{"formula": "PaAg₂Tl₂Se₄", "sg": "C2/m, #12", "xc": "r2SCAN+rVV10", "volume per atom [Å³/atom]": 26.1}
{"formula": "FeRuSi2", "sg": "Pmma", "xc": "r2SCAN", "imaginary part of the interband dielectric function at 3 eV": 17, "imaginary part of the interband dielectric function at 5 eV": 7.5}
{"formula": "Ti3Ir2Cu", "sg": "Cmmm", "xc": "r2SCAN", "stiffness matrix element C11 [GPa]": 344, "stiffness matrix element C12 [GPa]": 120, "stiffness matrix element C13 [GPa]": 158, "stiffness matrix element C22 [GPa]": 344, "stiffness matrix element C23 [GPa]": 157, "stiffness matrix element C33 [GPa]": 340}
{"formula": "FeMn₂GeN", "sg": "P4/mmm, #123", "xc": "r2SCAN", "4p orbital population per Ge atom (occupied states)": 3.4, "centroid of the occupied Ge 4p PDOS (EF = 0) [eV]": -3.75, "2p orbital population per N atom (occupied states)": 4.4, "centroid of the occupied N 2p PDOS (EF = 0) [eV]": -6.40}
{"formula": "PuCe₂O₄Te", "sg": "P4/mmm, #123", "xc": "r2SCAN+U", "magnetisation μ0M [T]": 0.48, "spin polarization at EF [%]": 100}
{"formula": "PtPdNiCo", "sg": "I4̄m2, #119", "xc": "r2SCAN", "remark": "metallic, and in good metals electrons carry most of the heat", "bulk-to-shear modulus ratio": 2.46, "longitudinal speed of sound [km/s]": 4.91, "shear-wave speed cs [km/s]": 2.52, "average elastic wave velocity vm [km/s]": 2.82, "Debye temperature TD [K]": 355, "minimum lattice thermal conductivity [W m⁻¹ K⁻¹]": 0.99}
{"formula": "PaCsTe₂", "sg": "R3̄m, #166", "xc": "r2SCAN+rVV10", "enthalpy of formation [eV per atom]": -1.16}
{"formula": "Sn₅Ni₅TaTi₄", "sg": "R3m, #160", "xc": "r2SCAN", "density of states at the Fermi energy including spin-orbit interaction [per eV per atom]": 0.30}